First-principles data

compound & space group & case & theory & remark & result \\
\hline
RuIr$_3$ & P4/mmm & keeping the FeIr$_3$ lattice & DFT-HSE06 & - & D(E) averaged from about 0.4 eV below to about 0.4 eV above E$_F$ 0.706 states/eV per atom; Γ-point frequency of the computational cell's topmost phonon branch 253.6 cm^-1 \\
Hf$_3$ZrPd$_2$ & P4mm & - & v2-sregTM & - & D(E) averaged from about 0.4 eV below to about 0.4 eV above E$_F$ 0.696 states/eV per atom \\
Ru$_6$ZnGaSn$_4$ & P6/mmm & - & DFT-PBEsol & - & D(E) averaged from about 0.4 eV below to about 0.4 eV above E$_F$ 1.152 states/eV per atom; spin polarization P close to the Fermi level -8.33 %; elastic stiffness c11 188.3 GPa; elastic stiffness c12 187.8 GPa; elastic stiffness c13 100.5 GPa; elastic stiffness c33 259.3 GPa \\
TlFeS$_2$ & C2/m & - & DFT-PBEsol & not the ground state; doubtful & D(E) averaged from about 0.4 eV below to about 0.4 eV above E$_F$ 0.621 states/eV per atom \\
FeGe & Pm-3m & - & OFR2 & doubtful & D(E) averaged from about 0.4 eV below to about 0.4 eV above E$_F$ 0.522 states/eV per atom \\
Zr$_4$V$_4$SiGe$_3$ & I4mm & - & r2SCAN+SOC & - & D(E) averaged from about 0.4 eV below to about 0.4 eV above E$_F$ 0.472 states/eV per atom \\
AgSnSb & Ima2 & - & DFT-PBEsol & doubtful: the k-mesh, or the interpolation on it, may be too coarse & D(E) averaged from about 0.4 eV below to about 0.4 eV above E$_F$ 0.432 states/eV per atom; Γ-point frequency of the computational cell's topmost phonon branch 156.4 cm^-1 \\
VRh & P2/m & - & r2SCAN+rVV10 & - & D(E) averaged from about 0.4 eV below to about 0.4 eV above E$_F$ 0.746 states/eV per atom \\
MoTa$_4$NbC$_6$ & P3m1 & - & optB86b-vdW & - & D(E) averaged from about 0.4 eV below to about 0.4 eV above E$_F$ 0.389 states/eV per atom \\
ZnCuO$_2$ & P4/mmm & - & rVV10 & - & D(E) averaged from about 0.4 eV below to about 0.4 eV above E$_F$ 0.392 states/eV per atom; Γ-point frequency of the computational cell's topmost phonon branch 432.1 cm^-1; mixing enthalpy with respect to Fm$\bar{3}$m ZnO and Fm$\bar{3}$m CuO -0.862 meV/atom \\
Y$_3$LuAl$_4$ & Im$\bar{3}$m & - & DFT-HSE06 & - & D(E) averaged from about 0.4 eV below to about 0.4 eV above E$_F$ 0.334 states/eV per atom; Γ-point frequency of the computational cell's topmost phonon branch 287.7 cm^-1; mixing enthalpy with respect to Pm$\bar{3}$m YAl and Pm$\bar{3}$m LuAl 3.167 meV/atom \\
SbO & P-3m1 & - & r2SCAN+D3(BJ) & - & D(E) averaged from about 0.4 eV below to about 0.4 eV above E$_F$ 0.159 states/eV per atom \\